PBEsol predicts that gadolinium scandate (GdScO3) (space group P3m1) ((1+1) SL) has a calculated band gap of 3.11 eV.

MACE-MPA-0+D3(BJ) (machine-learned potential) gives AlAs2Ga (space group P3m1) ((3+3) SL) a volume of 22.9 Å³/atom.

LDA gives a freestanding sheet of STeW (two monolayers stacked with a 180° twist, sulfur over hollow sites) a binding energy of the two layers of 0.165 J/m².

rSCAN predicts that a sheet of TaS2 has a density of states within about 0.2 eV of the Fermi level of 0.725 states/eV per atom.

SevenNet-0+D3(BJ) (machine-learned potential) gives CuLiO6Ta2 (space group R-3) ((2+2) SL) a volume of 10.9 Å³/atom.

MACE-MPA-0 (machine-learned potential) predicts that MoW3 (space group P4_2/mmc) has a volume of 16.2 Å³/atom.

r2SCAN gives CN2NbTa2 (space group Amm2) an energy of formation of -1.06 eV/atom.

PBE+D3(BJ) predicts that a sheet of InSbSeTe2 (two layers, parallel, Te over Te) (remark: doubtful) has an ionization energy of 5.31 eV.